Calculated properties

Task: estimate the diffusion Monte Carlo on cohesion (with LDA's fixed nodes, against r2SCAN+rVV10) result for ordered Be₃As₁.₅P₀.₅ (space group P4₂/nmc).
Answer: cohesive energy correction ΔE_coh from diffusion quantum Monte Carlo -0.43 eV/atom

Q: What does r2SCAN meta-GGA give for Ba₃Ge₁₅Si₈ (space group Pm3̄n)?
A: The mean atomic volume is 23 Å³/atom.

Q: What does DFT (PBE) give for Ba₂LaTaO₆ (space group P2₁/c)?
A: The theoretical Eg^dir is 3.71 eV.

Q: What does a study of an altermagnet's splitting in HSE06 (with r2SCAN+U+rVV10's k-mesh correction) give for CsW2Cl7 (space group P42/mmc)?
A: The average altermagnetic splitting ⟨ΔE⟩ from HSE06 is 0.031 eV.

Q: What does r2SCAN meta-GGA give for BaCaThO4 (space group Pmc21)?
A: The mass density is 6.50 g/cm³, the decomposition energy ΔEd (compound minus competing phases) is 97 meV per atom and the E_coh per atom is 6.48 eV/atom.

Q: What does Slack's formula on r2SCAN+rVV10's elastic constants give for CsGeI₃ (space group R3m)?
A: The lattice thermal conductivity at 300 K from the Slack model is 1.7 W/m·K.

Task: estimate the r2SCAN meta-GGA result for Sr₂ScMoO₆ (space group I4/m).
Answer: mean atomic volume 13 Å³/atom

Q: What does r2SCAN meta-GGA give for ordered Ba₀.₅Sr₀.₅Fe₂O₄ (space group P31m)?
A: The largest atom-resolved magnetic moment is 3.47 μ_B, the magnetisation μ0M is 0.00 T and the E(lowest non-FM order) − E(FM) is -463 meV per magnetic atom.